First-principles data

Crystal	Symmetry	Method	Resistivity–mean free path product along the worst axis [×10⁻¹⁶ Ω m²]
Ca3CuGa2	#62	r²SCAN	41.5